According to DFT-r2SCAN, the Li-Nb-Fe-Al compound LiNbFeAl (F-43m) has a net magnetization of 0.25 μB per atom.

At the DFT-HSE06 level, Cu2O(SeO4) (P41212) shows an average altermagnetic spin splitting (HSE06) of 0.068 eV.

According to DFT-r2SCAN, FeAl2Ge (P21/m) has a largest atom-resolved magnetic moment of 1.44 μB, a magnetisation μ_0M of 0.00 T, an absolute DOS spin polarization at E_F of 0.00 % and a min(E_non-FM) − E_FM of -25 meV per magnetic atom.

According to DFT-r2SCAN, the Zr-Fe-Sn compound ZrFeSn2 (Pbam) has a D_calc of 8.14 g/cc, an energy relative to the most stable decomposition products of 86 meV/atom, a cohesive energy E_c of 4.46 eV/atom and a density of states at the Fermi level of 0.43 per eV per atom.

According to DFT-r2SCAN, rock-salt zirconium carbide (no spin) has a formation enthalpy of -1.00 eV/atom. Experiment gives ZrC (Fm-3m) a formation enthalpy of -45 kcal/mol (298 K).

According to r2SCAN+rVV10, cesium silver copper fluoride (CsAgCuF6) (C2/c) has a formation enthalpy of -1.96 eV/atom.

According to DFT-r2SCAN, WNF (Pnma) has a mean atomic volume of 12.4 Å³ per atom.

At the r2SCAN+rVV10 level, cobalt manganese selenide (CoMnSe3) (Pca2_1) shows a mean atomic volume of 18.0 Å³ per atom.

At the DFT-r2SCAN level, the Cr-Ru-Al compound CrRuAl3 (P4mm) shows a largest atom-resolved magnetic moment of 3.17 μB, a magnetisation μ_0M of 0.17 T, an absolute DOS spin polarization at E_F of 37 % and a min(E_non-FM) − E_FM of -92.6 meV per magnetic atom.

At the DFT-r2SCAN level, the (0001) surface of Ir3B (R-3c) shows a WF of 5.66 eV.

At the DFT-HSE06 level, lithium copper telluride (LiCuTe) (P6_3mc) shows a theoretical smallest direct band-gap energy E_g,dir of 1.95 eV and a theoretical band gap including spin-orbit coupling of 1.71 eV.

According to DFT-HSE06, aluminum phosphate (AlPO4) (P1) has a theoretical smallest direct band-gap energy E_g,dir of 6.51 eV.

According to r2SCAN+rVV10, silver antimony selenide (AgSbSe2) (R-3m) has a formation enthalpy of -0.22 eV/atom. Experiment gives AgSbSe2 (Fm-3m) a formation enthalpy of -91 kJ/mol (298 K, EMF).

According to r2SCAN+rVV10, ruthenium palladium phosphide (RuPd3P5) (Cc) has a D_calc of 6.82 g/cc, an energy relative to the most stable decomposition products of 76 meV/atom, a cohesive energy E_c of 4.69 eV/atom and a density of states at the Fermi level of 0.20 per eV per atom.

According to DFT-r2SCAN, TiMnRu2 (Fm-3m) has a largest atom-resolved magnetic moment of 3.56 μB, a magnetisation μ_0M of 0.00 T, an absolute DOS spin polarization at E_F of 0.00 % and a min(E_non-FM) − E_FM of -43 meV per magnetic atom.

According to DFT-r2SCAN, the (0001) surface of Ti3Mn2C (R32) has a surface energy per unit area of 1.88 J m-2.

According to r2SCAN+rVV10, ZrS3 (P21/m) has a bulk elastic modulus of 43 GPa.

At the DFT-r2SCAN level, BaTeO6S (P2_1) shows a mean atomic volume of 15.3 Å³ per atom.

At the PBEsol+DMFT at 600 K with a fixed double counting, paramagnetic level, Fe6Lu3Ge2SiC3 (Cmcm) (double counting: fixed, bands: pbesol, kelvin: 600) shows an E_g (DMFT, paramagnetic) of 0.0 eV, a mass renormalisation factor within DMFT of 2.00, a DMFT Sommerfeld coefficient per mole of formula units of 98.9 mJ/(mol K²), a largest long-time local moment (z component, paramagnetic DMFT) of 0.69 μB and a largest DMFT instantaneous on-site magnetic moment (z component) of 1.85 μB.

At the r2SCAN+rVV10 level, Ga2Co2Fe2NbZr(211) (P-4m2) shows a surface energy per unit area of 2.59 J m-2.

At the PBEsol+DMFT at 600 K with a fixed double counting, paramagnetic level, Nb2VS9 (P21/m) (double counting: fixed, bands: pbesol, kelvin: 600) shows an E_g (DMFT, paramagnetic) of 0.2 eV, a largest long-time local moment (z component, paramagnetic DMFT) of 1.25 μB and a largest DMFT instantaneous on-site magnetic moment (z component) of 1.97 μB.

According to HSEsol, SnCu3Li7Na4Te9 (C222_1) has a formation enthalpy of -0.81 eV/atom.

According to DFT-r2SCAN, indium zirconium titanium nitride (InZr2TiN5) (Pnma) has a mean atomic volume of 13.9 Å³ per atom.

According to r2SCAN+U, the (11-26) surface of CaFeSn(PO4)3 (R3c) (remark: perhaps lowered by a distortion) has a surface energy per unit area of 0.93 J m-2.